Computed values

Calculations on the point defect Mg_i (q = 0) in MgCd2Se3 (Cm, #8) (24-atom cell) with DSH yield a calculated largest energy gap near the Fermi level of 1.084 eV and a calculated energy gap between occupied and unoccupied states of 0.981 eV.